Calculations on cubic CuLi7Cl8 (Fm-3m) with r2SCAN yield an average volume per atom of 16.7 Å^3/atom. Calculations on Li2Zn3Sn2S8 (P-4) with r2SCAN yield a density of 3.59 g/cm³, a decomposition energy (negative if stable) of 27 meV/atom and a cohesive energy of 3.41 eV/atom.